Computed values

We ran DFT-PBE on a two-dimensional structure of CuO and found that its vacuum work function is 5.16 eV. We ran PBEsol+D3 on LiInOTe [#25] (-0.8% biaxial strain in the (001) plane) and found that its DOS near EF (about ±0.2 eV) is 0.229 states/eV per atom and its average Fermi velocity is 4.870 10⁵ m/s. We ran DFT-r2SCAN on GeZrO4 [#7] (on the lattice of HfZrO4) (remark: doubtful) and found that its direction-averaged hole mass mh (harmonic mean) is 2.442 m_e. We ran SevenNet-0 (machine-learned potential) on AlGa3Sb4 [P3m1] and found that its cell volume per atom is 30.1 Å³ per atom.